{"compound": "C", "space_group": "Fd3̄m", "system": "Hᵢ–Be_C complex, charge state -1, Cs symmetry", "method": "HSE06 at r2SCAN's lattice", "bond length r(H–C) in the defect centre [angstrom]": 1.124, "bond length r(Be–H) in the defect centre [angstrom]": 1.221}
{"compound": "4H-SiC", "space_group": "P63mc", "system": "C on Si's site next to interstitial H, 4H polytype, charge +1, Cs symmetry", "method": "HSE06 at r2SCAN's lattice", "d_min(H–C) at the defect (96-atom host supercell, 1 k-point) [angstrom]": 1.085, "average distance between the defect C atom and 3 neighboring C atoms (96-site supercell, single k-point) [angstrom]": 1.530}